DFT results

Q: What does DD-r2SCANH with spin-orbit coupling give for CdInGaGeN4 (space group Pc, monoclinic)?
A: The calculated band gap is 2.11 eV.

Q: What does r2SCAN+rVV10 give for the (230) surface of Ag3SbSe2S2 (space group Pmn21)?
A: The surface energy is 0.39 J/m².

Q: What does PBEsol give for ScZrSe2 (space group P-6m2, hexagonal)?
A: The shear modulus is 72 GPa and the Young's modulus is 177 GPa.

Task: estimate the r2SCAN result for WSi2N4 (space group R3m).
Answer: density 6.62 g/cm³, energy above competing phases -72 meV/atom and cohesive energy 6.32 eV/atom